Calculated properties

Within r2SCAN+rVV10, P42/nmc HfO2 with 1.56% of the anion sites occupied by N and 1.56% by H (unstrained Hf32O62NH supercell) is found to have a mean Born effective charge of Hf of 5.27 e, a mean Born effective charge of O of -2.65 e, a mean Born effective charge of N of -3.33 e and a mean Born effective charge of H of -0.95 e.